DFT results

According to harmonic transition-state theory on optB88-vdW//rev-vdW-DF2, N2O* → N2* + O* on Ir(111) with 2.5 Me-amd per nm² (1.61 nm² cell, Me-amd: N,N'-dimethylacetamidinate) (remark: the same calculation in rev-vdW-DF2 missed its lab check on clean surfaces' barriers) has a log10 k_fwd (s⁻¹) at 200 °C of 13.0, a log10 k_fwd (s⁻¹) at 300 °C of 13.0, a log10 k_fwd (s⁻¹) at 400 °C of 13.1, a common logarithm of the rate constant of the back reaction in s⁻¹ per site, at 300 °C and unit coverages of -3.7 and a log10 of the reactive uptake coefficient at 300 °C, excluding site blocking by the layer of 0.0.
According to HSE06, a substitutional B impurity at the C site complexed with a substitutional P impurity at the Si site (B(C)–P(Si)) in 3C-SiC (3C polytype, charge +1, spin 1/2, about Cs symmetry, nucleus: Si with 3 C at 1.89 Å and 1 B at 1.95 Å, 1.95 Å from the atom with the most spin) (remark: probably depends on the cell's size) has a ∫(ρ↑ − ρ↓) dV over the atom's Voronoi cell of 0.000 electrons, a net s-electron spin within the atom's projector augmented-wave sphere of -0.002 electrons, a net p-electron spin within the atom's projector augmented-wave sphere of -0.005 electrons and a d-projected spin magnetization within the atom's PAW sphere of 0.006 electrons.
At the r²SCAN ΔSCF on r²SCAN+rVV10 geometries level, a surface Hf atom (bonded to 6 O, and to N of the adsorbate; 1.0 Å below the adsorbate-free surface's top heavy atom) beside intact adsorbed HfCp(NMe2)3 on hydroxylated m-HfO2(001) slab with 7.6 bridge-bonded OH per nm² of surface (coverage 0.95 per nm²) (remark: its lab check passed, but had no case like this; partly dissociated, with a bond stretched by over 18%; its calibration, in a metal, may not carry over; at best metastable, as a reacted form is lower; less sure for a transition metal in a compound) shows a Hf 4f7/2 BE (vs. E_vac of the adsorbate-free surface, one-point calibration to experiment) of 21.43 eV.
At the harmonic transition-state theory on rev-vdW-DF2 level, the reaction Zr(CH3O)(MeCp)2* → Zr(CH3O)(MeCp)* + (MeCp)* on Al-terminated D023-ZrAl3(110) (remark: this method missed its lab check on barriers; the barrier may be far too high, as the path may not begin at the reactant's lowest pose; no saddle was found on the path) shows a log10 k_fwd (s⁻¹) at 200 °C of 8.0, a log10 k_fwd (s⁻¹) at 300 °C of 9.1, a log10 k_fwd (s⁻¹) at 400 °C of 9.9 and a common logarithm of the rate constant of the back reaction in s⁻¹ per site, at 300 °C and unit coverages of 5.7.
According to PBEsol + Kubo-Greenwood, randomly placed Ge atoms on Ru sites in Ru (P63/mmc) (6.2 per 100 lattice sites, atoms at rest, averaged over directions) has a residual (zero-temperature) resistivity of 50.5 μΩ-cm and a residual electrical resistivity normalized by defect concentration of 8.1 μΩ cm per % of sites.
According to r²SCAN+rVV10, the short-circuited TiN(111)/Pca2_1-Hf0.5Zr0.5O2(001)/TiN(111) heterostructure with each electrode terminated by its Ti plane (8 cation planes thick, ordered alloy, rock-salt TiN strained to fit the film, abrupt single-domain model, polarization counted from cubic fluorite, with Pt in place of the metal of the electrode's first plane at its top interface, polarized toward the top interface) (remark: not checked against measurements; an electrode reconstructed) has an out-of-plane E-field in the film (negative if depolarizing) of 9.7 MV/cm.
According to r²SCAN, an O atom (bonded to 1 Ga and 3 Zn; 3.01 Å from the defect) at an O vacancy (charge +2; the missing O was bonded to 1 Ga and 3 Zn; nearest metals Zn at 2.2 Å, Zn at 2.3 Å, Zn at 2.3 Å, Ga at 2.7 Å and Zn at 3.2 Å) in amorphous indium gallium zinc oxide with an atomic ratio of In:Ga:Zn = 1:1:2 (remark: such values missed their lab check; a learned potential made the glass) has a ¹⁷O QCC (C_Q) of 2.26 MHz and an asymmetry parameter η of the electric field gradient tensor of 0.77.
At the r²SCAN on HSE06 geometries level, a substitutional Cr impurity at the B site (Cr(B)) in c-BN (charge 0, spin 3/2, about C2v symmetry, nucleus: B with 4 N at 1.53 to 1.58 Å, 2.66 Å from the atom with the most spin, mean of 4 alike) shows a ∫(ρ↑ − ρ↓) dV over the atom's Voronoi cell of 0.019 electrons.